{"compound": "Al1 As1 S1 Si1", "space_group": "No. 156", "system": "2D sheet, layer count 1", "method": "r²SCAN+D3(BJ)", "formation energy [eV per atom]": -0.54}
{"compound": "Al1 Ni3", "space_group": "No. 59", "method": "MS-PBEl", "remark": "doubtful: it includes the strain energy of another functional's geometry", "formation energy [eV per atom]": -0.41, "lab value": "Al1 Ni3 (L1_2, Pm-3m): formation enthalpy -36.6 kcal/mol"}
{"compound": "Cr1 Hf4 N4", "space_group": "No. 87", "method": "DFT (r2SCAN)", "remark": "doubtful", "formation energy [eV per atom]": -1.49}
{"compound": "Ag7 Ga2 Zn2", "space_group": "No. 44", "method": "hybrid DFT (HSE06)", "remark": "doubtful: it includes the strain energy of another functional's geometry", "formation energy [eV per atom]": -0.01}
{"compound": "Co4 Ni1 Pd1", "space_group": "No. 187", "method": "BEEF-vdW", "remark": "doubtful: it includes the strain energy of another functional's geometry", "formation energy [eV per atom]": 0.08}
{"compound": "N1 Nb1 Ta1", "space_group": "No. 8", "method": "MS2", "remark": "doubtful: it includes the strain energy of another functional's geometry", "formation energy [eV per atom]": -0.98}
{"compound": "TiSi2-type RuAl2", "method": "optB86b-vdW", "remark": "doubtful: it includes the strain energy of another functional's geometry", "formation energy [eV per atom]": -0.68}
{"compound": "Cu4 Ge1 Se6 Ti1", "space_group": "No. 8", "method": "MS-B86bl", "remark": "doubtful: it includes the strain energy of another functional's geometry", "formation energy [eV per atom]": -0.32}